Calculated properties

1. S at the [1-100](11-21) STGB in hcp Ru (tilt axis [1-100], boundary plane (11-21)), substituting on the most compressed Ru site, one solute atom per 0.84 nm²: r2SCAN (remark: this method missed its lab check) E_seg relative to a substitutional site in bulk Ru (negative if bound) -0.32 eV